DFT results

compound, space group, case, experiment, theory, remark, result
Ca2Au3Zn6, P-62m, "(10-10) surface, 6.6 Å film", -, DFT-PBEsol, doubtful, density of states within about 0.2 eV of the Fermi energy 0.414 states/eV per atom
tetragonal AuNiPdTi(100), I4̄m2, film 5.8 angstroms in thickness, -, DFT-HSE06, doubtful: it includes the strain energy of another functional's geometry, E_surf 2.0 J/m2
rhombohedral LuYO₃, R3c, -, -, DFT-HSE06, -, calculated Eg 6.0 eV
rock-salt gallium(III) nitride(110), Fm3̄m, film 7.5 angstroms in thickness, GaN (P63mc): work function = 4.1 eV, DFT-PBEsol, -, vacuum work function 4.7 eV
tetragonal Nb₄N₅(100), I4/m, film 3.4 angstroms in thickness, -, HISS+SOC, -, density of states within about 0.2 eV of the Fermi energy 0.209 states/eV per atom
trigonal AlIn₂As₃(101̄0), P3̄m1, film 10.2 angstroms in thickness, -, DFT-r2SCAN, -, density of states within about 0.2 eV of the Fermi energy 0.337 states/eV per atom
orthorhombic Rh₃P₂, C222, "bismuth on the phosphorus site (Bi_P), 1-in-12 replacement", -, HLE17, -, density of states within about 0.4 eV of the Fermi energy 0.417 states/eV per atom
orthorhombic GaIn₂As₃(110), C222₁, film 5.7 angstroms in thickness, -, HSEsol, -, calculated Eg 0.8 eV
orthorhombic CoTeMoO₆, P2₁2₁2, -, -, rVV10, not the ground state, magnetic moment 0.3 μB per atom
rhombohedral BiAuCa, R3̄m, "neutral gold-on-bismuth antisite (Au_Bi), cell size N_atoms = 24", -, BLYP, -, density of states within about 0.4 eV of the Fermi energy 0.179 states/eV per atom
chalcopyrite zinc tin arsenide, -, "tungsten on the zinc site (W_Zn), dopant: W, 10%", "undoped ZnSnAs2 (chalcopyrite, I-42d): band gap = 0.73 eV (300 K)", mBJ, -, calculated widest band gap in the vicinity of the Fermi level 0.421 eV; calculated energy separation between the highest filled and lowest empty states 0.225 eV
hexagonal BiTiSe₂, P6̄m2, "neutral bismuth vacancy (V_Bi), cell size N_atoms = 36", -, DFT-r2SCAN, -, mean outward relaxation of the nearest neighbours around the defect -0.017 Å; largest displacement magnitude among host-lattice atoms 0.217 Å